DFT results

## AuGeP2 (No. 122), neutral missing phosphorus atom (v_P), 32-atom cell, from the pure elements
DFT-r2SCAN results
E_f: 1.23 eV

## Ca3Au4Zn2In2 (P-3m1), neutral In-on-Au antisite (8-fold site), 33-atom cell, from the pure elements
r2SCAN+SOC results
remark: doubtful: it includes the strain energy of another functional's geometry
E_f: 0.93 eV

## ZnGa2SSe3 (No. 1), neutral missing selenium atom (v_Se) (site 2 of 3), 35-atom cell, from the pure elements
PET-OMat-S (machine-learned potential) results
E_f: 2.37 eV

## MgPb6S7 (No. 2), neutral lithium interstitial defect (Li_i), 28-atom cell, from the pure elements
DFT-HSE06 results
remark: doubtful: it includes the strain energy of another functional's geometry
E_f: -0.05 eV

## NiAgIn4 (No. 123), neutral missing silver atom (v_Ag), 24-atom cell, from the pure elements
DFT-HSE06 results
remark: doubtful: it includes the strain energy of another functional's geometry
E_f: 0.54 eV

## CdI3 (No. 5), neutral missing iodine atom (v_I) (site 1 of 4), 32-atom cell, Cd-rich
WC results
remark: doubtful: it includes the strain energy of another functional's geometry
E_f: 1.25 eV

## Nb3MoN4 (No. 187), neutral missing niobium atom (v_Nb) (site 1 of 2), 32-atom cell, from the pure elements
PET-MAD-S 1.6 (machine-learned potential) results
E_f: 1.85 eV

## Pb3Cd5S6Te2 (No. 8), neutral missing lead atom (v_Pb) (next to 1 S and 3 Te), 32-atom cell, from the pure elements
DFT (LDA) results
remark: doubtful: it includes the strain energy of another functional's geometry
E_f: 1.37 eV

## RbInP (No. 12), neutral missing phosphorus atom (v_P), 36-atom cell, from the pure elements
SevenNet-0 (machine-learned potential) results
E_f: 1.14 eV

## IrPTe (P213), neutral Ir vacancy, 24-atom cell, from the pure elements
optB88-vdW results
remark: doubtful: it includes the strain energy of another functional's geometry
E_f: 3.60 eV

## Co2GeSi (R3), neutral Co vacancy (site 3 of 4), 32-atom cell, from the pure elements
DFT-HSE06 results
remark: doubtful: it includes the strain energy of another functional's geometry
E_f: 0.56 eV

## La2PtAl3 (No. 166), neutral nitrogen interstitial defect (N_i), 24-atom cell, from the pure elements
r2SCAN+SOC results
E_f: -0.87 eV